DFT results

r2SCAN+rVV10 run on C₄H₄N₈ in P2₁/c, #14 finished: average Bader charge of C = 1.06 e, average Bader charge of H = 0.19 e, average Bader charge of N = -0.63 e
r2SCAN meta-GGA run on lithium calcium silicate in I-42m, #121 finished: average Bader charge of Li = 0.89 e, average Bader charge of Ca = 1.61 e, average Bader charge of Si = 3.30 e, average Bader charge of O = -1.67 e
r2SCAN meta-GGA run on PbMgO₃ in R3c, #161 finished: average Bader charge of Pb = 2.10 e, average Bader charge of Mg = 1.76 e, average Bader charge of O = -1.28 e
r2SCAN meta-GGA run on Rh₂NiSb in Pmmn, #59 finished: average Bader charge of Rh = -0.42 e, average Bader charge of Ni = 0.21 e, average Bader charge of Sb = 0.62 e
r2SCAN meta-GGA run on Ni₄AlSi₂ in P2₁/m, #11 finished: average Bader charge of Ni = -0.70 e, average Bader charge of Al = 1.95 e, average Bader charge of Si = 0.42 e
r2SCAN+U run on MgTi₁₄O₂₅ in C2/c, #15 finished: average Bader charge of Mg = 1.77 e, average Bader charge of Ti = 2.20 e, average Bader charge of O = -1.30 e
r2SCAN meta-GGA run on Y2RuSi2 in C2/m finished: average Bader charge of Y = 1.59 e, average Bader charge of Ru = -1.33 e, average Bader charge of Si = -0.93 e
r2SCAN meta-GGA run on Sc3Ni8Pt in R3m finished: average Bader charge of Sc = 1.57 e, average Bader charge of Ni = -0.46 e, average Bader charge of Pt = -1.01 e
r2SCAN meta-GGA run on Li3Pt2Ge2 in R-3m finished: average Bader charge of Li = 0.86 e, average Bader charge of Pt = -1.39 e, average Bader charge of Ge = 0.10 e
r2SCAN meta-GGA run on Ho₅Ir₃ in P4/ncc, #130 finished: average Bader charge of Ho = 1.42 e, average Bader charge of Ir = -2.36 e
r2SCAN+U+rVV10 run on RbLiMnI₄ in I-4, #82 finished: average Bader charge of Rb = 0.83 e, average Bader charge of Li = 0.89 e, average Bader charge of Mn = 1.18 e, average Bader charge of I = -0.72 e
r2SCAN+rVV10 run on CsAuSiS₃ in C2/m, #12 finished: average Bader charge of Cs = 0.84 e, average Bader charge of Au = 0.03 e, average Bader charge of Si = 2.68 e, average Bader charge of S = -1.18 e
r2SCAN+rVV10 run on C₂H₁₀N₂O₈P₂Zn₂ in C2/c, #15 finished: average Bader charge of N = -1.17 e, average Bader charge of H = 0.34 e, average Bader charge of Zn = 1.39 e, average Bader charge of C = 0.28 e, average Bader charge of P = 3.87 e, average Bader charge of O = -1.52 e
r2SCAN+rVV10 run on Cs₅I₄F in I4, #79 finished: average Bader charge of Cs = 0.82 e, average Bader charge of I = -0.81 e, average Bader charge of F = -0.89 e
r2SCAN meta-GGA run on K₆Na₁₅Tl₁₈H in Pm-3, #200 finished: average Bader charge of K = 0.71 e, average Bader charge of Na = 0.75 e, average Bader charge of Tl = -0.85 e, average Bader charge of H = -0.31 e
r2SCAN meta-GGA run on CaPd₂As₂ in I4/mmm, #139 finished: average Bader charge of Ca = 1.45 e, average Bader charge of Pd = -0.34 e, average Bader charge of As = -0.39 e
r2SCAN+U run on NiSn(SO4)2 in C2/m finished: average Bader charge of Ni = 1.48 e, average Bader charge of Sn = 1.64 e, average Bader charge of S = 4.08 e, average Bader charge of O = -1.41 e
r2SCAN+rVV10 run on C16H11AgF2N3O2P in P-1 finished: average Bader charge of Ag = 0.65 e, average Bader charge of C = 0.18 e, average Bader charge of P = 3.86 e, average Bader charge of O = -1.53 e, average Bader charge of N = -1.31 e, average Bader charge of H = 0.11 e
r2SCAN meta-GGA run on NiRhIr in I4mm finished: average Bader charge of Ni = 0.23 e, average Bader charge of Rh = -0.05 e, average Bader charge of Ir = -0.18 e
r2SCAN meta-GGA run on CaNiCuGa₂ in I-4m2, #119 finished: average Bader charge of Ca = 1.42 e, average Bader charge of Ni = -0.51 e, average Bader charge of Cu = -0.40 e, average Bader charge of Ga = -0.26 e
r2SCAN meta-GGA run on La₃YAl₂ in Pmc2₁, #26 finished: average Bader charge of La = 0.84 e, average Bader charge of Y = 1.09 e, average Bader charge of Al = -1.80 e
r2SCAN meta-GGA run on ScZrAl₂ in Pmma, #51 finished: average Bader charge of Sc = 1.26 e, average Bader charge of Zr = 0.82 e, average Bader charge of Al = -1.04 e
r2SCAN meta-GGA run on BaIn₂Si₃O₁₀ in P2₁/m, #11 finished: average Bader charge of Ba = 1.67 e, average Bader charge of In = 2.06 e, average Bader charge of Si = 3.32 e, average Bader charge of O = -1.57 e
r2SCAN+rVV10 run on Cs₂KMg₂I₇ in I4/mmm, #139 finished: average Bader charge of Cs = 0.83 e, average Bader charge of K = 0.89 e, average Bader charge of Mg = 1.68 e, average Bader charge of I = -0.85 e